Simulation summary

1. monoclinic HfO2 in P21/c, Sr on Hf's site next to W on Hf's site, charge -1, spin 1/2, about C1 symmetry, nucleus: O with 1 W at 1.91 Å, 1 Hf at 2.07 Å and 1 Sr at 2.46 Å, 1.91 Å from the atom with the most spin: r2SCAN on HSE06 geometries (remark: the sign means little, as η is near 1) CQ(¹⁷O) -3.06 MHz
2. ordered Hf0.5Zr0.5O2 in Pc, platinum replacing hafnium (Pt_Hf), polar orthorhombic phase, Hf and Zr in alternate (001) planes, charge +1, spin 1/2, about C1 symmetry, nucleus: O with 2 Hf at 2.01 to 2.18 Å and 1 Zr at 2.16 Å, 2.76 Å from the atom with the most spin: r2SCAN on HSE06 geometries CQ(¹⁷O) 1.42 MHz, Voronoi spin population of the atom 0.017 electrons
3. theta-aluminium oxide, hydrogen–nitrogen defect pair (H_i–N_O), charge -1, spin 1/2, on the O site with 3 Al at a mean 1.83 Å, about Cs symmetry, nucleus: O with 3 Al at 1.78 Å, 2.93 Å from the atom with the most spin: r2SCAN on HSE06 geometries (remark: this charge is never the stable one) CQ(¹⁷O) 2.85 MHz, Voronoi spin population of the atom 0.069 electrons